Computed values

| Formula | System | Method | Remark | log10 θ_mol,eq (fractional, non-reactive) at 250 °C |
|---|---|---|---|---|
| methyl-terminated amorphous SiO₂ with residual OH (2.8 Si-CH₃ and 1.4 OH per nm²), a model of SiOCH | iodoethane adsorbed, 1.45 nm² surface unit cell, gas-phase pressure of 10 Pa | transition-state theory on HSE06-D3(BJ)//r²SCAN+rVV10 | not checked against measurements; one patch of a glass that a learned potential made; the slab may have a lower form | -6.7 |